Calculated properties

Calculations on Fe2B2O5 (space group P-1) with PBE+D3 (remark: D3 may have made this false) yield a formation enthalpy of -1.7 eV atom⁻¹.